PET-OMAD-S (machine-learned potential) gives VTi$_3$Si$_8$ (Pmm2, orthorhombic) an incompressibility of 139 GPa.
PET-MAD-S 1.6+D3(BJ) (machine-learned potential) gives Ge$_3$Si$_3$N$_8$ (Pm, monoclinic) (+3% (100) biaxial strain) a strain energy of 24.77 meV/atom and an avg. in-plane stress (+ = tension) of 11.46 GPa.
PBE+U predicts that Zn2Ni3O5 (R-3m) (spins ferromagnetic) has a highest spin moment of any atom of 1.750 μ_B.
r2SCAN gives SnSiC$_2$ (R3m, rhombohedral) (remark: doubtful: it includes the strain energy of another functional's geometry) a heat of formation of 0.34 eV atom⁻¹.
PBEsol gives Zn2SSe (R3m) a C33 of 129.4 GPa, a C44 of 27.23 GPa, a Poisson's ratio from the Hill-averaged bulk and shear moduli of 0.308, an isotropic aggregate V$_P$ of 4.842 km/s, a transverse acoustic velocity v$_T$ in polycrystalline form of 2.552 km/s and a Θ$_D$ (elastic) of 308.9 K.
PBE gives Pt$_2$Al$_3$ (P$\bar{3}$m1, trigonal) (at 16 GPa) an atomic volume of 15.0 Å^3/atom.
PBE gives Sn2PbTe3 (P-3m1) an atomic volume of 33.5 Å^3/atom.
PBEsol gives LiBaAs (P$\bar{6}$m2, hexagonal) (+1.2% (0001) biaxial strain) a strain energy of 2.164 meV/atom and an avg. in-plane stress (+ = tension) of 1.099 GPa.
PET-MAD-S 1.6+D3(BJ) (machine-learned potential) gives Hg7S5Se2 (I-4m2) a heat of formation of -0.26 eV atom⁻¹.
PW91 gives Ba$_2$CuS$_3$ (P$\bar{6}$, hexagonal) a heat of formation of -1.23 eV atom⁻¹.
PBEsol predicts that MnFe$_2$Pd$_3$Ni$_6$ (Pmm2, orthorhombic) (+1.6% (001) biaxial strain) has an electronic DOS in a window of about ±0.4 eV centered on the Fermi energy of 0.815 states/eV per atom, a spin polarization ratio near the Fermi energy of -42.88 %, a highest spin moment of any atom of 3.455 μ_B, a strain energy of 4.708 meV/atom and an avg. in-plane stress (+ = tension) of 3.836 GPa.
LDA predicts that ScGaAl$_2$O$_6$ (R3, rhombohedral) (+2.4% (10$\bar{1}$0) biaxial strain) has a conduction-band effective mass of 0.44 m_0.
PBE gives HfTiSi4 (Amm2) (+0.75% uniaxial strain along [100]) a unit-cell edge length a of 3.644 angstrom, a unit-cell parameter b of 3.605 angstrom, a lattice parameter c of 14.10 angstrom, a density of 6.074 g cm⁻³, an average nearest-neighbor distance ⟨d$_{NN}$⟩ of 2.544 angstrom and a minimum distance from Si to its nearest neighbors of 2.415 angstrom.
MACE-MPA-0 (machine-learned potential) predicts that ErCoAuB$_2$ (I$\bar{4}$m2, tetragonal) has an incompressibility of 164 GPa.
r2SCAN predicts that a two-dimensional structure of WTaS$_3$Te has an average nearest-neighbor distance ⟨d$_{NN}$⟩ of 2.474 angstrom, a geometric thickness (center to center of the outermost atoms) of 3.477 angstrom, a unit-cell edge length a of 3.362 angstrom, a unit-cell parameter b of 5.813 angstrom and an avg. NN distance at the Ta site (6 neighbors) of 2.517 angstrom.
LDA predicts that HgGeO3 (R32) (at 12 GPa) has a computed bandgap of 0.00 eV.
PBEsol gives Sc$_5$In$_2$GaN$_8$ (Cm, monoclinic) (under uniaxial strain of +1.5% in the [100] direction, other dimensions fixed) an orientationally averaged effective hole mass (harmonic average) of 0.729 m_0, a strain energy of 2.950 meV/atom and a uniaxial stress (tension positive) of 5.833 GPa.
PBE+D3(BJ) predicts that TaNbO2S2 (Cm) (+1.6% biaxial strain in the (100) plane) has an atomic volume of 16.2 Å^3/atom.
PBE gives PbGe (F$\bar{4}$3m, cubic) an incompressibility of 35 GPa.
PBEsol gives SrCaPb$_2$S$_6$ (I$\bar{4}$2m, tetragonal) a heat of formation of -0.84 eV atom⁻¹.
PBE predicts that Sr2TiRuO6 (I4/m) (+1.5% uniaxial strain along [001]) has a magnetic moment of 0.20 μB/atom.
MACE-MPA-0 (machine-learned potential) gives Hf$_2$NbTi$_2$C$_5$ (R3m, rhombohedral) (+1.5% (0001) biaxial strain) a strain energy of 8.433 meV/atom and an avg. in-plane stress (+ = tension) of 7.754 GPa.
r2SCAN gives Ta$_2$PbSiGe$_4$ (P$\bar{4}$2m, tetragonal) an electronic DOS in a window of about ±0.2 eV centered on the Fermi energy of 0.637 states/eV per atom.
LDA gives GeSi$_7$ (Amm2, orthorhombic) an atomic volume of 19.8 Å^3/atom.
PBE gives CaFe$_2$Se$_4$ (Fd$\bar{3}$m, cubic) (remark: not the ground state) an electronic DOS in a window of about ±0.4 eV centered on the Fermi energy of 0.938 states/eV per atom, a spin polarization ratio near the Fermi energy of -81.12 % and a highest spin moment of any atom of 1.082 μ_B.
LDA gives SbB3O6 (C2) a heat of formation of -2.35 eV atom⁻¹.
GFN1-xTB (tight binding) gives SnGe$_3$ (P3m1, trigonal) an atomic volume of 26.1 Å^3/atom.
PBEsol predicts that HZO (P$\bar{4}$m2, tetragonal) (+2% (001) biaxial strain) has a unit-cell edge length a of 3.641 angstrom, a lattice parameter c of 5.115 angstrom, a density of 8.174 g cm⁻³, an average nearest-neighbor distance ⟨d$_{NN}$⟩ of 2.086 angstrom, a minimum distance from Zr to its nearest neighbors of 2.091 angstrom and a first-shell Zr bond distance (max.) of 2.091 angstrom.
PBE predicts that CdZnNb$_2$O$_7$ (C2, monoclinic) (remark: doubtful) has a conduction-band effective mass of 1.44 m_0.
WC gives the Ti-Ta-Mo-Al compound Ti2TaMoAl12 (P4/mmm) an electronic DOS in a window of about ±0.4 eV centered on the Fermi energy of 0.342 states/eV per atom.
rev-vdW-DF2 predicts that TiMoTe$_4$ (P$\bar{3}$m1, trigonal) ((0001) in-plane biaxial strain of -3%, no out-of-plane cell relaxation) has an electronic DOS in a window of about ±0.4 eV centered on the Fermi energy of 0.506 states/eV per atom and an avg. in-plane stress (+ = tension) of -3.834 GPa.
rev-vdW-DF2 gives SnPbSSe (P3m1, trigonal) (remark: without LO-TO splitting) an ω$_{max}$(Γ) of 162 cm-1.